## Zn₂SSe in No. 1, neutral selenium on the sulfur site (Se_S) (site 2 of 3), 36-atom cell
r²SCAN results
average outward relaxation of the first-neighbor shell around the defect: 0.087 angstrom
largest atomic shift in the host crystal: 0.093 angstrom

## MgTe in No. 216, hafnium substitutional on magnesium (Hf_Mg), 1 in 16
r²SCAN results
net spin magnetization integrated over the cell: 2 Bohr magnetons
largest atomic spin magnetic moment: 1.142 Bohr magnetons

## Pd6ZnIn5 in C2/m, Co substituting for Pd (next to 7 In, 6 Pd and 1 Zn), 1 in 12
HISS results
remark: doubtful
net spin magnetization integrated over the cell: 1.962 Bohr magnetons

## Hf₂Ru₆C in No. 225, neutral ruthenium on the hafnium site (Ru_Hf), 36-atom cell, from the pure elements
r²SCAN+SOC results
formation energy: 2.0 eV

## SrCaB4C4 in I422
r²SCAN+rVV10 results
hole conductivity effective mass (directional harmonic mean): 0.518 m_e

## InSbSe in No. 6
r²SCAN+D3(BJ) results
hole conductivity effective mass (directional harmonic mean): 0.857 m_e

## Mo4Al3SiGe4 in Imm2
r²SCAN+rVV10 results
volume per atom: 15 A^3/atom

## CsYSnCl₆ in No. 149
r²SCAN results
lattice constant a: 7.242 angstrom
unit-cell parameter c: 7.510 angstrom

## In₄P₃As in No. 115, neutral missing indium atom (v_In) (next to 4 P), 32-atom cell
r²SCAN results
calculated occupied-unoccupied gap: 0.000 eV

## Sc₅PS₄ (001) in No. 71, 9.1 Å film
HSE results
electronic density of states near the Fermi level (within about 0.2 eV): 0.488 states/eV per atom

## Tl2Cu2GeTe4 in Fmm2, (110) surface, 16.5 Å film
HISS results
calculated bandgap: 1.3 eV

## SrAu₃Sn₃ in No. 59, neutral missing gold atom (v_Au) (6-fold site), 28-atom cell, from the pure elements
HSE results
remark: doubtful: it includes the strain energy of another functional's geometry
formation energy: 0.7 eV